Simulation summary

At the DFT-r2SCAN level, a Zn atom (bonded to 4 O; 3.77 Å from the defect) at an O vacancy holding two H (charge +2; as one H on metal and a hydroxyl; the missing O was bonded to 2 In and 1 Ga; nearest metals Ga at 1.7 Å, In at 2.0 Å, In at 2.4 Å, Ga at 3.3 Å and Zn at 3.8 Å) in low-density amorphous InGaZnO4 (4.75 g/cm³) (remark: such values missed their lab check; a learned potential made the glass) shows a quadrupole coupling C_Q of ⁶⁷Zn of -26.5 MHz and a field-gradient asymmetry η of 0.80.

According to transition-state theory on rev-vdW-DF2//r2SCAN+rVV10, the reaction aniline → NHPh* + H* (by N-H scission, opening one of the surface's Si-O bonds) on Si-H-terminated α-cristobalite SiO2(101) (4.9 groups/nm²) (A = 1.63 nm², P = 10 Pa) (remark: this method missed its lab check on sticking probabilities; with estimated vibrations) has a log10 of the rate constant of the reaction from the adsorbed state in s⁻¹ (250 °C) of -5.3.

At the r2SCAN+rVV10//rev-vdW-DF2 level, the reaction CCC(C)O* → CCO* + C2* on Ru(10-11) (remark: not checked against measurements) shows a reaction energy (each species adsorbed separately) of -0.61 eV.